Calculated properties

Calculations on Ag2IF·H2O (space group P21) with r²SCAN+rVV10 and r²SCAN yield a longitudinal e_max of 0.23 C/m2, a longitudinal piezoelectric d constant maximised over direction of 4.2 pC/N, a highest shear-mode piezoelectric charge coefficient of 8.5 pC/N, an unsigned hydrostatic piezo coefficient d_h of 2.8 pC/N, a longitudinal piezoelectric g constant maximised over direction of 49.9 mV m/N and a largest squared electromechanical coupling coefficient for thickness vibration of 0.8 %.
With r²SCAN, we obtain for InAl3(BO3)4 (space group R32) a longitudinal e_max of 0.40 C/m2, a longitudinal piezoelectric d constant maximised over direction of 1.5 pC/N, a highest shear-mode piezoelectric charge coefficient of 3.3 pC/N, an unsigned hydrostatic piezo coefficient d_h of 0.0 pC/N, a longitudinal piezoelectric g constant maximised over direction of 18.1 mV m/N and a largest squared electromechanical coupling coefficient for thickness vibration of 0.4 %.
Calculations on Fe3Ni2O24P6Te (space group R3) with r²SCAN+U and HSE06 yield a longitudinal e_max of 0.27 C/m2, a longitudinal piezoelectric d constant maximised over direction of 1.6 pC/N, a highest shear-mode piezoelectric charge coefficient of 3.1 pC/N, an unsigned hydrostatic piezo coefficient d_h of 2.0 pC/N, a longitudinal piezoelectric g constant maximised over direction of 17.8 mV m/N and a largest squared electromechanical coupling coefficient for thickness vibration of 0.6 %.
Calculations on InO8P2Sc (space group I-4m2) with r²SCAN yield a longitudinal e_max of 0.21 C/m2, a longitudinal piezoelectric d constant maximised over direction of 1.2 pC/N, a highest shear-mode piezoelectric charge coefficient of 3.0 pC/N, an unsigned hydrostatic piezo coefficient d_h of 0.0 pC/N, a longitudinal piezoelectric g constant maximised over direction of 13.2 mV m/N and a largest squared electromechanical coupling coefficient for thickness vibration of 0.2 %.
Calculations on Ba3F16Mg4Sr (space group Cm) with r²SCAN yield a longitudinal e_max of 0.63 C/m2, a longitudinal piezoelectric d constant maximised over direction of 14.2 pC/N, a highest shear-mode piezoelectric charge coefficient of 34.7 pC/N, an unsigned hydrostatic piezo coefficient d_h of 4.8 pC/N, a longitudinal piezoelectric g constant maximised over direction of 112 mV m/N and a largest squared electromechanical coupling coefficient for thickness vibration of 4.8 %.
With r²SCAN, we obtain for Al4O7Sn (space group Pmn2_1) a longitudinal e_max of 1.02 C/m2, a longitudinal piezoelectric d constant maximised over direction of 11.2 pC/N, a highest shear-mode piezoelectric charge coefficient of 8.1 pC/N, an unsigned hydrostatic piezo coefficient d_h of 11.5 pC/N, a longitudinal piezoelectric g constant maximised over direction of 181 mV m/N and a largest squared electromechanical coupling coefficient for thickness vibration of 18.5 %.
Calculations on C12H16AgBF4N4O2 (space group P-4) with r²SCAN+rVV10 and r²SCAN yield a longitudinal e_max of 0.05 C/m2, an unsigned hydrostatic piezo coefficient d_h of 0.0 pC/N, a largest squared electromechanical coupling coefficient for thickness vibration of 0.3 %, a highest e_31,f under substrate clamping of 0.07 C/m2 and a (e_31,f²/ε)_max of 0.15 GPa.
With r²SCAN+rVV10 and r²SCAN, we obtain for CaMgP2Se6 (space group R3) a longitudinal e_max of 0.08 C/m2, a longitudinal piezoelectric d constant maximised over direction of 1.6 pC/N, a highest shear-mode piezoelectric charge coefficient of 3.3 pC/N, an unsigned hydrostatic piezo coefficient d_h of 0.6 pC/N, a longitudinal piezoelectric g constant maximised over direction of 19.8 mV m/N and a largest squared electromechanical coupling coefficient for thickness vibration of 0.1 %.
With r²SCAN, we obtain for WN2 (space group P6422) a longitudinal e_max of 0.00 C/m2, a longitudinal piezoelectric d constant maximised over direction of 0.0 pC/N, an unsigned hydrostatic piezo coefficient d_h of 0.0 pC/N, a longitudinal piezoelectric g constant maximised over direction of 0.0 mV m/N, a largest squared electromechanical coupling coefficient for thickness vibration of 0.0 % and a highest electromechanical coupling k² in the thickness-shear mode of 0.2 %.
With r²SCAN, we obtain for P2SiSr (space group I-42d) a longitudinal e_max of 0.90 C/m2, a longitudinal piezoelectric d constant maximised over direction of 18.4 pC/N, a highest shear-mode piezoelectric charge coefficient of 72.2 pC/N, an unsigned hydrostatic piezo coefficient d_h of 0.0 pC/N, a longitudinal piezoelectric g constant maximised over direction of 108 mV m/N and a largest squared electromechanical coupling coefficient for thickness vibration of 6.2 %.
With r²SCAN+rVV10 and r²SCAN, we obtain for Ba4OPSb (space group I4mm) a longitudinal e_max of 0.31 C/m2, a longitudinal piezoelectric d constant maximised over direction of 6.0 pC/N, a highest shear-mode piezoelectric charge coefficient of 6.4 pC/N, an unsigned hydrostatic piezo coefficient d_h of 1.8 pC/N, a longitudinal piezoelectric g constant maximised over direction of 41.1 mV m/N and a largest squared electromechanical coupling coefficient for thickness vibration of 1.0 %.
Calculations on strontium metasilicate (space group P2_12_12_1) with r²SCAN yield a longitudinal e_max of 0.12 C/m2, a longitudinal piezoelectric d constant maximised over direction of 1.6 pC/N, a highest shear-mode piezoelectric charge coefficient of 4.0 pC/N, an unsigned hydrostatic piezo coefficient d_h of 0.0 pC/N, a longitudinal piezoelectric g constant maximised over direction of 18.3 mV m/N and a largest squared electromechanical coupling coefficient for thickness vibration of 0.1 %.
With r²SCAN+rVV10 and r²SCAN, we obtain for ZnIn2TeS3 (space group P1) a longitudinal e_max of 0.43 C/m2, a longitudinal piezoelectric d constant maximised over direction of 6.7 pC/N, a highest shear-mode piezoelectric charge coefficient of 11.7 pC/N, an unsigned hydrostatic piezo coefficient d_h of 1.0 pC/N, a longitudinal piezoelectric g constant maximised over direction of 77.0 mV m/N and a largest squared electromechanical coupling coefficient for thickness vibration of 2.4 %.
With r²SCAN+U and HSE06, we obtain for corkite (Fe3H6O14PPbS) a longitudinal e_max of 0.45 C/m2, a longitudinal piezoelectric d constant maximised over direction of 4.6 pC/N, a highest shear-mode piezoelectric charge coefficient of 8.8 pC/N, an unsigned hydrostatic piezo coefficient d_h of 2.4 pC/N, a longitudinal piezoelectric g constant maximised over direction of 20.6 mV m/N and a largest squared electromechanical coupling coefficient for thickness vibration of 0.6 %.
With r²SCAN, we obtain for germanium monoxide (space group P2_12_12_1) a longitudinal e_max of 0.28 C/m2, a longitudinal piezoelectric d constant maximised over direction of 12.9 pC/N, a highest shear-mode piezoelectric charge coefficient of 58.4 pC/N, an unsigned hydrostatic piezo coefficient d_h of 0.0 pC/N, a longitudinal piezoelectric g constant maximised over direction of 101 mV m/N and a largest squared electromechanical coupling coefficient for thickness vibration of 1.1 %.
With r²SCAN+U and HSE06, we obtain for huntite-type yttrium chromium borate a longitudinal e_max of 0.64 C/m2, a longitudinal piezoelectric d constant maximised over direction of 5.7 pC/N, a highest shear-mode piezoelectric charge coefficient of 14.3 pC/N, an unsigned hydrostatic piezo coefficient d_h of 0.0 pC/N, a longitudinal piezoelectric g constant maximised over direction of 57.3 mV m/N and a largest squared electromechanical coupling coefficient for thickness vibration of 1.2 %.
With r²SCAN+rVV10 and r²SCAN, we obtain for BeHg3Te4 (space group I-42m) a longitudinal e_max of 0.17 C/m2, a longitudinal piezoelectric d constant maximised over direction of 3.6 pC/N, a highest shear-mode piezoelectric charge coefficient of 9.3 pC/N, an unsigned hydrostatic piezo coefficient d_h of 0.0 pC/N, a longitudinal piezoelectric g constant maximised over direction of 20.8 mV m/N and a largest squared electromechanical coupling coefficient for thickness vibration of 0.2 %.
With r²SCAN+rVV10 and r²SCAN, we obtain for Se4SiSn (space group P-42c) a longitudinal e_max of 0.10 C/m2, a longitudinal piezoelectric d constant maximised over direction of 3.6 pC/N, a highest shear-mode piezoelectric charge coefficient of 13.0 pC/N, an unsigned hydrostatic piezo coefficient d_h of 0.0 pC/N, a longitudinal piezoelectric g constant maximised over direction of 40.3 mV m/N and a largest squared electromechanical coupling coefficient for thickness vibration of 0.2 %.
Calculations on MoSeTe (space group R3m) with r²SCAN+rVV10 and r²SCAN yield a longitudinal e_max of 0.60 C/m2, a longitudinal piezoelectric d constant maximised over direction of 5.6 pC/N, a highest shear-mode piezoelectric charge coefficient of 10.9 pC/N, an unsigned hydrostatic piezo coefficient d_h of 5.2 pC/N, a longitudinal piezoelectric g constant maximised over direction of 77.3 mV m/N and a largest squared electromechanical coupling coefficient for thickness vibration of 1.8 %.
Calculations on B5BaF3O7 (space group Cmc2_1) with r²SCAN yield a longitudinal e_max of 0.32 C/m2, a highest shear-mode piezoelectric charge coefficient of 8.8 pC/N, a longitudinal piezoelectric g constant maximised over direction of 159 mV m/N, a highest e_31,f under substrate clamping of 0.24 C/m2 and a (e_31,f²/ε)_max of 1.2 GPa.
Calculations on Al4BaS7 (space group Pmn2_1) with r²SCAN yield a longitudinal e_max of 0.36 C/m2, a longitudinal piezoelectric d constant maximised over direction of 5.8 pC/N, a highest shear-mode piezoelectric charge coefficient of 11.2 pC/N, an unsigned hydrostatic piezo coefficient d_h of 0.4 pC/N, a longitudinal piezoelectric g constant maximised over direction of 44.4 mV m/N and a largest squared electromechanical coupling coefficient for thickness vibration of 1.3 %.
Calculations on Ge3Si13 (space group P1) with r²SCAN yield a longitudinal e_max of 0.00 C/m2, a longitudinal piezoelectric d constant maximised over direction of 0.0 pC/N, a highest shear-mode piezoelectric charge coefficient of 0.0 pC/N, an unsigned hydrostatic piezo coefficient d_h of 0.0 pC/N, a longitudinal piezoelectric g constant maximised over direction of 0.2 mV m/N and a largest squared electromechanical coupling coefficient for thickness vibration of 0.0 %.
With r²SCAN+rVV10 and r²SCAN, we obtain for Mg2TeSe (space group Cm) a longitudinal e_max of 0.25 C/m2, a longitudinal piezoelectric d constant maximised over direction of 5.5 pC/N, a highest shear-mode piezoelectric charge coefficient of 9.3 pC/N, an unsigned hydrostatic piezo coefficient d_h of 0.3 pC/N, a longitudinal piezoelectric g constant maximised over direction of 85.3 mV m/N and a largest squared electromechanical coupling coefficient for thickness vibration of 1.3 %.
With r²SCAN+rVV10 and r²SCAN, we obtain for Mg4SSe3 (space group Pmn2_1) a longitudinal e_max of 0.52 C/m2, a longitudinal piezoelectric d constant maximised over direction of 11.9 pC/N, a highest shear-mode piezoelectric charge coefficient of 15.7 pC/N, an unsigned hydrostatic piezo coefficient d_h of 0.9 pC/N, a longitudinal piezoelectric g constant maximised over direction of 168 mV m/N and a largest squared electromechanical coupling coefficient for thickness vibration of 5.3 %.
Calculations on AgAlTe4Zn2 (space group I-42m) with r²SCAN+rVV10 and r²SCAN yield a longitudinal e_max of 0.00 C/m2, a longitudinal piezoelectric d constant maximised over direction of 0.1 pC/N, a highest shear-mode piezoelectric charge coefficient of 1.5 pC/N, an unsigned hydrostatic piezo coefficient d_h of 0.0 pC/N, a longitudinal piezoelectric g constant maximised over direction of 1.0 mV m/N and a largest squared electromechanical coupling coefficient for thickness vibration of 0.0 %.
With r²SCAN+rVV10 and r²SCAN, we obtain for Zn4Te3Se (space group P-43m) a longitudinal e_max of 0.05 C/m2, a longitudinal piezoelectric d constant maximised over direction of 0.8 pC/N, a highest shear-mode piezoelectric charge coefficient of 1.3 pC/N, an unsigned hydrostatic piezo coefficient d_h of 0.0 pC/N, a longitudinal piezoelectric g constant maximised over direction of 8.3 mV m/N and a largest squared electromechanical coupling coefficient for thickness vibration of 0.0 %.
Calculations on ZnIn2Te2S2 (space group P1) with r²SCAN+rVV10 and r²SCAN yield a longitudinal e_max of 0.30 C/m2, a longitudinal piezoelectric d constant maximised over direction of 5.8 pC/N, a highest shear-mode piezoelectric charge coefficient of 9.7 pC/N, an unsigned hydrostatic piezo coefficient d_h of 1.0 pC/N, a longitudinal piezoelectric g constant maximised over direction of 60.2 mV m/N and a largest squared electromechanical coupling coefficient for thickness vibration of 1.3 %.
Calculations on CuNiO7P2 (space group C2) with r²SCAN+U and HSE06 yield a longitudinal e_max of 1.24 C/m2, a longitudinal piezoelectric d constant maximised over direction of 9.1 pC/N, a highest shear-mode piezoelectric charge coefficient of 23.9 pC/N, an unsigned hydrostatic piezo coefficient d_h of 1.0 pC/N, a longitudinal piezoelectric g constant maximised over direction of 69.7 mV m/N and a largest squared electromechanical coupling coefficient for thickness vibration of 6.2 %.
With r²SCAN+rVV10 and r²SCAN, we obtain for indium(III) sulfide (space group Cc) a longitudinal e_max of 0.33 C/m2, a longitudinal piezoelectric d constant maximised over direction of 8.4 pC/N, a highest shear-mode piezoelectric charge coefficient of 17.5 pC/N, an unsigned hydrostatic piezo coefficient d_h of 1.4 pC/N, a longitudinal piezoelectric g constant maximised over direction of 105 mV m/N and a largest squared electromechanical coupling coefficient for thickness vibration of 2.6 %.
Calculations on tin niobate (space group R3m) with r²SCAN yield a longitudinal e_max of 3.73 C/m2, a longitudinal piezoelectric d constant maximised over direction of 42.4 pC/N, an unsigned hydrostatic piezo coefficient d_h of 28.0 pC/N, a longitudinal piezoelectric g constant maximised over direction of 99.4 mV m/N and a largest squared electromechanical coupling coefficient for thickness vibration of 37.2 %.
With r²SCAN+U and HSE06, we obtain for FeMgO14P4V (space group P1) a longitudinal e_max of 0.44 C/m2, a longitudinal piezoelectric d constant maximised over direction of 3.7 pC/N, a highest shear-mode piezoelectric charge coefficient of 4.0 pC/N, an unsigned hydrostatic piezo coefficient d_h of 5.2 pC/N, a longitudinal piezoelectric g constant maximised over direction of 50.8 mV m/N and a largest squared electromechanical coupling coefficient for thickness vibration of 2.3 %.
Calculations on TlBiP2S6 (space group P21) with r²SCAN yield a longitudinal e_max of 1.13 C/m2, a longitudinal piezoelectric d constant maximised over direction of 74.7 pC/N, a highest shear-mode piezoelectric charge coefficient of 85.1 pC/N, an unsigned hydrostatic piezo coefficient d_h of 49.8 pC/N, a longitudinal piezoelectric g constant maximised over direction of 289 mV m/N and a largest squared electromechanical coupling coefficient for thickness vibration of 26.1 %.